formula & system & functional & remark & W 4f7/2 binding energy (referenced to the Fermi level, calibrated to one measured line) [eV] & XPS chemical shift of W 4f7/2 from the substrate component [eV] \\
\hline
adsorbate-free W (110) facet & surface W atom (bonded to 10 W, and to I of the adsorbate; level with the adsorbate-free surface's top heavy atom; one of 10 alike) beside reacted SiI4 (split into Si (on W) and 4 × I (on W)), coverage = 0.88/nm2 & PBEsol ΔSCF on r2SCAN+rVV10 geometries & its lab check passed, but had no case like this; other products may be lower & 31.19 & -0.20 \\